Computed values

MgMnS₂ in #115; DFT (PBE); transverse speed of sound in a polycrystal: 2.620 km/s; elastic Debye temperature: 313.1 K
MoReSe₄ in #187; DFT (PBE); density of states within about 0.2 eV of the Fermi level: 0.549 states/eV per atom; spin polarisation near the Fermi level: 21.38 %; largest spin moment on one atom: 0.455 μB
ScMnCo in #38, under biaxial strain of +1% in the (100) plane; DFT (PBE) (remark: doubtful); longest distance from Mn to its first shell of neighbours: 2.541 Å; strain normal to the (100) plane: -0.598 %
ordered Hf₀.₅Ti₀.₅S₂ in #10; PBE+D3(BJ); formation energy: -1.53 eV per atom
HfSiC₂ in #160, under biaxial strain of +2.25% in the (0001) plane, other dimensions fixed; HSE06@PBE; calculated band gap: 2.13 eV
InGaO₃ in #148, under biaxial strain of -1% in the (0001) plane; HSE06@PBE; calculated band gap: 3.09 eV [experimental value: unstrained InGaO3 (β-Ga2O3 type, C2/m): band gap 3.3 eV (approximate)]
Sc2Se2Te, sheet, +1.5% biaxial strain in its plane; DFT (PBE); mean electron effective mass: 0.61 electron masses
L21 TiCo₂Mn; rSCAN (remark: doubtful); volume: 12.5 Å³ per atom
NaLiSO in P3m1; r2SCAN meta-GGA; hole mass (harmonic mean over directions): 1.211 m_e
Lu in P63/mmc, -2.25% uniaxial strain along [0001], other dimensions held; DFT (PBE) (remark: without LO-TO splitting); highest zone-center phonon frequency: 132 cm⁻¹
Ti₅Mo₂C₃N₄ in #44, under biaxial strain of -1.5% in the (100) plane; DFT (PBEsol); volume: 9.5 Å³ per atom
NbPtTe4 in P2/m; r²SCAN+D3(BJ); formation energy: -0.33 eV per atom
SnSi3C4 in P-43m, -1.6% uniaxial strain along [111]; HSE06@PBE; calculated band gap: 2.41 eV
FePt2Ni in P4/mmm, at 3 GPa; DFT (PBE); calculated band gap: 0.00 eV
HgSiNBi in #156; r²SCAN+rVV10; volume: 22.8 Å³ per atom
TiTa2Nb2N5 in R3m, at 12 GPa; DFT (PBE); density of states within about 0.2 eV of the Fermi level: 0.437 states/eV per atom
AgCu₃O₂ in #166; DFT (PBEsol) (remark: doubtful); mean electronic relative permittivity: 9.499; long-wavelength refractive index (mean over directions): 3.082
Ga3AlN4 in P-43m, +1% uniaxial strain along [111]; DFT (PBE); lattice constant a: 4.522 Å; density: 5.248 g/cm³; mean distance to the nearest neighbour: 1.934 Å; shortest distance from N to its first shell of neighbours: 1.910 Å; longest distance from N to its first shell of neighbours: 1.981 Å; mean transverse strain: -0.158 %
WVSe2Te2 in P3m1, on the lattice of WMoSe2Te2; DFT-LDA; largest spin moment on one atom: 0.596 μB
Rb₂Mg₂SbBi in #99, +2% [001] uniaxial strain, lateral dimensions fixed; GW (G0W0 from PBE); calculated smallest direct gap: 0.889 eV
rutile TiO₂ in #136, +4.5% [110] uniaxial strain, lateral dimensions fixed; GFN1-xTB (tight binding); energy relative to the unstrained cell: 13.87 meV/atom; uniaxial stress, positive in tension: 9.992 GPa
Bi₂TiAlO₆ in #123; DFT (PBEsol); formation energy: -2.07 eV per atom
half-Heusler MgAuSn in F-43m, +1.2% uniaxial strain along [110]; PBE+D3; density of states within about 0.2 eV of the Fermi level: 0.333 states/eV per atom; mean Fermi velocity: 10.27 10⁵ m/s; energy relative to the unstrained cell: 0.956 meV/atom; uniaxial stress, positive in tension: 1.036 GPa
NaCsNbSe₂ in #156; DFT (PBEsol); density of states within about 0.2 eV of the Fermi level: 0.548 states/eV per atom
Pb₆S₅Se in #164, under biaxial strain of +4.5% in the (0001) plane; DFT (PBE); energy relative to the unstrained cell: 24.96 meV/atom; mean in-plane stress, positive in tension: 3.132 GPa
ordered Ga₀.₃₇₅Al₀.₆₂₅As in #156, ordered P3m1 structure with 25% unlike-atom pairs; r2SCAN meta-GGA; formation energy: -0.56 eV per atom
HfZrN₂O in #8, under biaxial strain of +4.5% in the (010) plane; MACE-MPA-0 (machine-learned potential); energy relative to the unstrained cell: 51.98 meV/atom; mean in-plane stress, positive in tension: 13.96 GPa
ZrSiC₂ in #156, under biaxial strain of +2% in the (0001) plane, other dimensions fixed; HSE06 hybrid DFT; calculated smallest direct gap: 1.497 eV
GaGeSbTe4 in I-4m2; DFT (PBEsol); density of states within about 0.2 eV of the Fermi level: 0.490 states/eV per atom
MgSnO₂ in #99; revTPSS; hole mass (harmonic mean over directions): 0.932 m_e
GeSSe, sheet; HSE06 hybrid DFT; calculated smallest direct gap: 1.438 eV
ordered MoS₁.₅Te₀.₅, sheet, +1.5% in-plane biaxial strain; DFT (PBE); ionization potential: 5.32 eV